HSE06 predicts that triclinic Nb<sub>9</sub>Se<sub>2</sub>Te<sub>16</sub> (P1) (closely spaced dopants) has a DOS within ~0.4 eV of E<sub>F</sub> of 0.344 states/eV per atom.
rVV10 gives a sheet of Hf3Ti2Se8Te2 (Cm) (1 layer) a computed energy band gap of 0.00 eV.
r2SCAN+rVV10 predicts that Ru substituting for Si in 1T-SiTe2 (P-3m1) (1 in 9) (remark: doubtful: two programs disagree under rev-vdW-DF2) has an energy of substitution of -1.16 eV.
PBEsol gives cobalt on the manganese site (Co<sub>Mn</sub>) in tetragonal copper manganese selenide CuMn<sub>2</sub>Se<sub>4</sub> (I4<sub>1</sub>/amd) (sublattice concentration 1/8) a DOS within ~0.4 eV of E<sub>F</sub> of 0.599 states/eV per atom, a spin polarisation in the vicinity of the Fermi level of -33.25 %, a total magnetization of the cell of 17.78 Bohr magnetons and a highest spin moment of any atom of 2.593 Bohr magnetons.
HSE06 predicts that a neutral sulfur vacancy (V<sub>S</sub>) (next to 4 Cd) in cubic cadmium zinc sulfide CdZnS<sub>2</sub> (F-43m) (calculated in a cell of 32 atoms) has a computed widest DOS gap near the Fermi level E<sub>F</sub> of 2.416 eV and a computed electronic gap between occupied and empty levels of 2.416 eV.
rVV10 gives a sheet of monoclinic thiodithiazyl dichloride (P2<sub>1</sub>) (1L) (remark: doubtful) an ionization energy of 6.16 eV.
HSE06 predicts that GaAl6N3P4 (R3m) has a computed widest DOS gap near the Fermi level E<sub>F</sub> of 0.206 eV and a computed electronic gap between occupied and empty levels of 0.206 eV.
PBEsol predicts that monoclinic CsNa<sub>2</sub>S<sub>3</sub>SeTa (Cm) has a harmonic average of the effective mass of holes over crystal directions of 1.310 m_e, a Hill shear modulus of 7.21 GPa, an E<sub>Hill</sub> of 19.25 GPa, a largest normal-mode wavenumber at the simulation cell's Brillouin-zone center of 424.2 cm-1, an alloy formation enthalpy from the I-42m parent compounds CsNa<sub>2</sub>TaS<sub>4</sub> and CsNa<sub>2</sub>TaSe<sub>4</sub> of -1.332 meV per atom and a Poisson's ratio from the Hill-averaged bulk and shear moduli of 0.335.
MS-PBEl gives Rh substituting for Pt (3-fold site) in Pt2S3 (R-3m) (1 in 12) a DOS within ~0.4 eV of E<sub>F</sub> of 0.228 states/eV per atom.
LDA predicts that hafnium on the niobium site (Hf<sub>Nb</sub>) in β-diniobium carbide (sublattice concentration 1/18) has a DOS within ~0.4 eV of E<sub>F</sub> of 0.543 states/eV per atom.
MS2 gives orthorhombic Pb<sub>2</sub>SSeSn<sub>2</sub>Te<sub>2</sub> (Pmm2) a volume of 29.5 Å^3/atom.
SevenNet-0 (machine-learned potential) gives the (010) facet of monoclinic Hg<sub>2</sub>S<sub>3</sub>SeZn<sub>2</sub> (Cm) (film thickness 6.0 Å) a specific surface energy of 0.21 J/m2.
BLYP predicts that neutral selenium on the silver site (Se<sub>Ag</sub>) in a sheet of AgO<sub>3</sub>Se (calculated in a cell of 20 atoms) has a work function Φ of 5.35 eV.
PBEsol predicts that bromine on the selenium site (Br<sub>Se</sub>) in rhombohedral AlAsSeZn (R3m) (sublattice concentration 1/7) has a computed widest DOS gap near the Fermi level E<sub>F</sub> of 1.263 eV and a computed electronic gap between occupied and empty levels of 0.000 eV.
PBEsol predicts that barium on the lanthanum site (Ba<sub>La</sub>) in monoclinic LaP<sub>2</sub>Sb (Cm) (sublattice concentration 1/9) has an energy of substitution of 1.78 eV.
r²SCAN gives monoclinic niobium platinum boride Nb<sub>6</sub>PtB<sub>7</sub> (C2/c) (dopants on mutually distant sites) a shortest Pt–Pt distance of 4.338 Å.